Computed values

Crystal, Space group, Case, Method, "Mean in-plane stress, positive in tension [GPa]"
monoclinic MgGeO₃, "P2₁/m, #11", +3.6% biaxial strain in the (001) plane, DFT-LDA, 9.059